At the r²SCAN+rVV10 level, the (001) surface of SnO (tin monoxide) (Cmce) (Sn termination above O) shows an outward relaxation of surface Sn atoms relative to the slab center of 0.00 Å.

At the HSE06 level, the (10-1) ordered Mg<sub>0.5</sub>Hg<sub>0.5</sub>S surface (Cm) (S termination above MgHgS, from the bulk band edges) shows a CBM depth below vacuum of 4.67 eV.